| compound | space group | system | functional | remark | result |
|---|---|---|---|---|---|
| IrGaGe2 (110) | Cmcm, #63 | 3.6 Å film | HSE06 | doubtful | mean density of states in a window of roughly ±0.2 eV centred on E_F 0.249 states/eV per atom |
| Na2Nb2Se3S | P3m1, #156 | - | HSE06 | - | theoretical E_g (direct) 1.247 eV; hole effective mass (harmonic mean over directions) 0.644 m_e |
| Ni2AuSn4 (11-20) | R-3m, #166 | 6.3 Å film | HSEsol | - | theoretical band gap 0.00 eV |
| Ti2Al (010) | Pnma, #62 | 9.0 Å film | HSEsol | - | mean density of states in a window of roughly ±0.2 eV centred on E_F 0.730 states/eV per atom |
| CsAgTeS3 | P2_1/c, #14 | - | PBEsol | - | lowest ω_opt(Γ) (< 0 if imaginary) 27.41 1/cm |
| BaSrAl4 | F-43m, #216 | neutral Al vacancy, 24-atom cell | PBEsol | - | mean density of states in a window of roughly ±0.4 eV centred on E_F 0.523 states/eV per atom |
| Mo4S2TeSe5 | Pm, #6 | - | r2SCAN+rVV10 | - | volumetric mass density 6.506 g/cm^3; average nearest-neighbor distance ⟨d_NN⟩ 2.482 angstrom; lattice constant a 5.709 angstrom; unit-cell edge length b 3.300 angstrom; cell parameter along the c axis 13.15 angstrom; lattice angle β of the conventional cell 90.62 deg |
| Ca3La2 | R-3m | (11-20) surface, 7.5 Å film | r2SCAN+SOC | - | mean density of states in a window of roughly ±0.2 eV centred on E_F 1.306 states/eV per atom |
| Mn2CoSi | Pmmm, #47 | Ge substituting for Si, 1 in 8 | r²SCAN | doubtful | substitution energy 0.84 eV |
| wolframite-type MgWO4 | P2/c, #13 | Ni substituting for Mg, 1 in 8 | r2SCAN+rVV10 | - | M_tot per cell 2 Bohr magnetons; largest atomic spin magnetic moment 1.677 Bohr magnetons |
| Fr2MoOCl5 (100) | I4mm, #107 | 14.5 Å film | HSEsol | - | theoretical band gap 2.47 eV |
| Ta4GaB | P4/mcc, #124 | - | PET-MAD-S 1.6 (machine-learned potential) | without LO-TO splitting | top zone-centre optical mode 537 1/cm |
| Sr3CaO4 | Pm-3m | - | LDA (VWN) | - | electron effective mass 0.53 m_e |
| SrCoGe2O6 (001) | C2/c, #15 | 7.9 Å film | HSE06 | - | electron affinity 2.62 eV |
| LaYPS | R3m | (11-20) surface, 4.0 Å film | r2SCAN+D3(BJ)+SOC | doubtful | mean density of states in a window of roughly ±0.2 eV centred on E_F 0.653 states/eV per atom |
| Sc2TiNbGe2 | P-4m2, #115 | Y substituting for Sc, 1 in 8 | r2SCAN+SOC | - | mean density of states in a window of roughly ±0.4 eV centred on E_F 0.692 states/eV per atom |